Computed values

LAK on r²SCAN geometries predicts that an O atom (bonded to 1 In, 1 Ga and 2 Zn; 3.60 Å from the defect) at an O vacancy (charge +2; the missing O was bonded to 1 Ga and 3 Zn; nearest metals Zn at 2.1 Å, Zn at 2.1 Å, Ga at 2.1 Å, Zn at 2.3 Å and Ga at 3.1 Å) in glassy InGaZnO₄ (remark: such values missed their lab check; a learned potential made the glass) has a quadrupole coupling C_Q of ¹⁷O of 2.87 MHz.